Formula  Symmetry  Case  Method  Anisotropic Eliashberg T_c (r2SCAN, with any spin-orbit correction) [K]
Al₃Be₅B₄  #215  spin-orbit: if heavy  anisotropic Eliashberg theory in r²SCAN  0.0
ZrSc₃ON₃  #221  spin-orbit: if heavy  anisotropic Eliashberg theory in r²SCAN  0.6